Calculated properties

Formula & System & Method & Remark & Interlayer cohesive energy [meV Å⁻²] & van der Waals gap (distance between facing atomic planes) [angstrom] \\
\hline
single H-MoTe2 sheet on a polar single sheet of Ga2S3 in the α-In2Se3 structure type & 1×1 on 1×1 cells, the polar layer strained to fit, the polar layer's dipole away from H-MoTe2, which lies on its sixfold side & optB86b-vdW & not checked against measurements; sensitive to the choice of valence shells & 23.96 & 3.210 \\